## Cu2Sb-type AlGeMn (#129)
DFT-r2SCAN results
unscreened free-carrier plasma energy ħω_p: 3.63 eV
lowest plasmon energy: 18.27 eV
solar-weighted absorptance of an optically thick sample: 50 %
daylight transmission at 10 nm thickness: 25 %
hyperbolic window width: 0.00 eV
avg. Im ε_inter for λ from 800 to 2500 nm: 21

## GaMg6Ni2 (#71)
DFT-r2SCAN results
unscreened free-carrier plasma energy ħω_p: 4.23 eV
minimum unscreened ħω_p over polarizations: 3.80 eV
lowest plasmon energy: 11.96 eV
quasi-static Q_LSPR (−ε_1/ε_2) at 633 nm: 0.50
solar-weighted absorptance of an optically thick sample: 29 %
daylight transmission at 10 nm thickness: 19 %

## AgAl2 (#129)
DFT-r2SCAN results
unscreened free-carrier plasma energy ħω_p: 8.20 eV
minimum unscreened ħω_p over polarizations: 5.84 eV
lowest plasmon energy: 13.64 eV
quasi-static Q_LSPR (−ε_1/ε_2) at 633 nm: 0.64
solar-weighted absorptance of an optically thick sample: 18 %
daylight transmission at 10 nm thickness: 6 %

## AlCu2Pt5 (#55)
DFT-r2SCAN results
unscreened free-carrier plasma energy ħω_p: 4.09 eV
minimum unscreened ħω_p over polarizations: 3.37 eV
quasi-static Q_LSPR (−ε_1/ε_2) at 633 nm: 0.61
solar-weighted absorptance of an optically thick sample: 30 %
daylight transmission at 10 nm thickness: 22 %
hyperbolic window width: 0.00 eV

## Pd9Pt3Sr (#12)
DFT-r2SCAN results
unscreened free-carrier plasma energy ħω_p: 3.53 eV
minimum unscreened ħω_p over polarizations: 3.00 eV
lowest plasmon energy: 7.87 eV
quasi-static Q_LSPR (−ε_1/ε_2) at 633 nm: 0.56
solar-weighted absorptance of an optically thick sample: 30 %
daylight transmission at 10 nm thickness: 24 %

## FeCo2Zn (P4/mmm)
DFT-r2SCAN results
unscreened free-carrier plasma energy ħω_p: 4.18 eV
minimum unscreened ħω_p over polarizations: 2.51 eV
lowest plasmon energy: 14.88 eV
solar-weighted absorptance of an optically thick sample: 40 %
daylight transmission at 10 nm thickness: 13 %
hyperbolic window width: 0.00 eV

## Al4InRhY (#123)
DFT-r2SCAN results
unscreened free-carrier plasma energy ħω_p: 4.73 eV
minimum unscreened ħω_p over polarizations: 3.42 eV
lowest plasmon energy: 14.95 eV
solar-weighted absorptance of an optically thick sample: 46 %
daylight transmission at 10 nm thickness: 23 %
hyperbolic window width: 0.00 eV

## Ca4AuSn3 (P4/mmm)
DFT-r2SCAN results
unscreened free-carrier plasma energy ħω_p: 5.56 eV
minimum unscreened ħω_p over polarizations: 2.31 eV
lowest plasmon energy: 11.85 eV
quasi-static Q_LSPR (−ε_1/ε_2) at 633 nm: 0.67
solar-weighted absorptance of an optically thick sample: 33 %
daylight transmission at 10 nm thickness: 42 %